[DFT-HSE06] AlGa2Ni4Lu (R-3m): volume = 14 Å³/atom
[SevenNet-l3i5 (machine-learned potential)] Ga2PdPtTi2 (P-6m2): lowest optical phonon at the zone centre (negative if imaginary) = 50.61 cm⁻¹
[PBEsol+DMFT] Pd2Ni2Pt4Zn (Imm2), on the lattice of MgPt4Ni2Pd2: calculated band gap = 0.0 eV
[AM05] BaAs3 (C2/m), +2% uniaxial strain along [001]: calculated band gap = 0.0 eV